Calculated properties

formula  space group  system  functional  remark  result  experiment
wurtzite SiGe  P63mc  (11-20) surface, 7.8 Å film, hydrogen-capped  r²SCAN  -  ionization energy 4.9 eV  -
dhcp aluminum  -  -  WC  -  mean density of states in a window of roughly ±0.2 eV centred on E_F 0.401 states/eV per atom; ⟨v_F⟩ 13.00 10⁵ m/s  -
Si2Ge2H  -  2D sheet, chlorine replacing the outermost hydrogen  GGA-PBE  -  CBM depth below vacuum 5.2 eV  -
beta-silicon nitride  -  -  GFN1-xTB (tight binding)  -  computed largest spacing between adjacent energy levels near the Fermi level 4.863 eV; computed E_LUMO − E_HOMO 4.863 eV  Si3N4 (amorphous): band gap = 5.0 eV (298 K)
D019 Mg3Sn  -  (0001) facet, t_film = 15.6 Å  GGA-PBE  -  work function φ 3.7 eV  -
MgBi  P-6m2  (11-20) facet, t_film = 9.1 Å  DFT-LDA  -  computed E_gap 0.0 eV  -
2H-tin disulfide  P-3m1  2D sheet, 5-layer-thick film  PBE+D3(BJ)  -  CBM depth below vacuum 5.2 eV  SnS2 (P-3m1): electron affinity = 4.2 eV
Mg4SnSi3N8  P-4  -  HSE06@PBE  -  computed largest spacing between adjacent energy levels near the Fermi level 4.178 eV; computed E_LUMO − E_HOMO 4.178 eV  -
CuIr3  Pm-3m  -  DFT-LDA  -  computed E_gap 0.0 eV  -
InAlPSb  P3m1  -  PET-MAD-S 1.6 (machine-learned potential)  -  incompressibility 57 GPa  -
HfZr2TiN4  P4/mmm  -  RPBE  doubtful: it includes the strain energy of another functional's geometry  formation energy per atom -1.5 eV per atom  -
Fe3Co2Ni  P4/mmm  -  GGA-PBEsol  -  mean density of states in a window of roughly ±0.2 eV centred on E_F 1.046 states/eV per atom; spin polarization P close to the Fermi level -71.27 %; largest local spin magnetic moment μ_spin 2.778 μB  -